Computed values

An O atom (bonded to 1 In, 1 Ga and 2 Zn; 3.77 Å from the defect) at an O vacancy (charge 0; the missing O was bonded to 3 In and 1 Zn; nearest metals In at 1.7 Å, Zn at 2.0 Å, In at 2.5 Å, In at 2.9 Å and In at 2.9 Å) in amorphous InGaZnO4 of low density (5.53 g/cm³) was studied in r2SCAN (remark: such values missed their lab check; a learned potential made the glass), where its ¹⁷O QCC (C_Q) equals 2.26 MHz and its asymmetry parameter η of the electric field gradient tensor equals 0.33.